{"compound": "ordered AgGaTe0.5S1.5", "space_group": "No. 5", "method": "AMSET without the carriers' screening of phonons (r2SCAN's bands fitted to HSE06's, with spin-orbit coupling)", "μ_e (AMSET, 600 K) [cm²/Vs]": 123, "n-type PF_max at 600 K calculated with AMSET [μW/(cm K²)]": 4.8, "Seebeck coefficient calculated with AMSET at 600 K and an electron concentration of 10¹⁹ cm⁻³ [μV/K]": -177, "maximum n-type thermoelectric figure of merit at 600 K for an assumed κ_L": 0.24, "electron mobility μ_e at 600 K along the second-highest-mobility axis (AMSET) [cm²/Vs]": 120, "Fröhlich scattering rate for electrons in the pristine material at 600 K [per ps]": 70.8}
{"compound": "AuGaTeS", "space_group": "No. 9", "system": "temperature: 600, carriers: electrons, doping: 19", "method": "AMSET, without screening, in r2SCAN with spin-orbit coupling", "μ_e (AMSET, 600 K) [cm²/Vs]": 56, "Seebeck coefficient calculated with AMSET at 600 K and an electron concentration of 10¹⁹ cm⁻³ [μV/K]": -337, "n-type PF_max at 600 K calculated with AMSET [μW/(cm K²)]": 19.4}